When tetragonal yttrium scandium tin carbide YSc2SnC (P4/mmm) is calculated with DFT-r2SCAN, the spectral width of the indefinite-permittivity range is 0.00 eV and the avg. Im ε_inter for λ from 800 to 2500 nm is 9.5.
We ran DFT-r2SCAN on V2WCr2 (Cmcm) and found that its W spin moment magnitude (with SOC) is 0.24 μ_B and its total m_s (with SOC) is 0.44 μB per formula unit.
When cubic barium strontium silver antimonide BaSrAgSb (F-43m) is calculated with r²SCAN+rVV10, the hull distance is 82 meV per atom, the crystal binding energy relative to isolated atoms is 3.35 eV atom⁻¹, the mass density is 5.72 g/cm³ and the ΔH_f (incl. SOC) is -0.821 eV atom⁻¹.
When triclinic C16H28N2O10PtS4 (P-1) is calculated with r²SCAN+rVV10, the Bader volume averaged over N sites is 10.3 Å³, the Bader volume averaged over H sites is 4.7 Å³, the Bader volume averaged over Pt sites is 22.9 Å³, the Bader volume averaged over C sites is 7.3 Å³, the Bader volume averaged over O sites is 17.5 Å³ and the Bader volume averaged over S sites is 26.6 Å³.